At the one-shot HSE06 on r²SCAN+rVV10 orbitals and geometries level, a free-standing (101) film of 4 cation layers cut from anatase (I41/amd) TiO2 (at -2% biaxial strain, bare) (remark: not checked against measurements; these methods wrongly put other TiO2 phases below rutile) shows an energy relative to the bulk rutile (P42/mnm) phase without strain of 94.0 meV per cation and an energy of the equally strained crystal that it was cut from relative to the bulk rutile (P42/mnm) phase without strain of -67.7 meV per cation.